With r²SCAN+rVV10, we obtain for Ni5PtTe12 [C2/m, No. 12] a principal component of the electric field gradient at the platinum site of 6.77 ×10²¹ V/m² and a platinum electric field gradient (EFG) asymmetry parameter of 0.03.
With r²SCAN, we obtain for V15Au [Pmmm, No. 47] a principal component of the electric field gradient at the gold site of 2.06 ×10²¹ V/m², a gold electric field gradient (EFG) asymmetry parameter of 0.63, an Au NQCC (absolute value) of 27.2 MHz and a maximum gold nuclear quadrupole resonance (NQR) frequency of 14.5 MHz.
Calculations on YRhPt2 [P4/mmm, No. 123] with r²SCAN yield a principal component of the electric field gradient at the platinum site of -11.6 ×10²¹ V/m² and a platinum electric field gradient (EFG) asymmetry parameter of 0.21.
Calculations on Y3PdPt2 [Cmmm, No. 65] with r²SCAN yield a principal component of the electric field gradient at the platinum site of -1.34 ×10²¹ V/m² and a platinum electric field gradient (EFG) asymmetry parameter of 0.49.